r²SCAN shifted to the HSE06 gap run on Na4Ag2SbP [Amm2] finished: long-wavelength refractive index = 3.09, electronic contribution to the dielectric constant = 9.56, real refractive index (589 nm) = 3.42, long-wavelength birefringence = 0.726, birefringence value (Δn) at λ = 589 nm = 1.575, photon energy hν at the 1 per micron onset of direct absorption = 1.54 eV